Simulation summary

[DFT-HSE06] monoclinic HfO2 (space group P21/c), interstitial H next to interstitial O, net spin 0 μB at charge +1 and 1 μB at charge 0, in a metastable form at charge 0 (remark: one charge is never the lowest (negative U)): (+/0) charge transition level above the VBM = 2.57 eV, (+/0) charge transition level below the CBM = 3.15 eV